* cubic YK2O6I (Fm-3m, #225), +1% biaxial strain in the (001) plane: rVV10 energy difference ΔE with respect to the unstrained lattice 2.471 meV per atom, mean biaxial stress (tension positive) 2.679 GPa
* orthorhombic TaGaO4 (Cmmm, #65), +2% uniaxial strain along [010]: r²SCAN energy difference ΔE with respect to the unstrained lattice 3.042 meV per atom, stress along the uniaxial loading direction (positive for tension) 4.500 GPa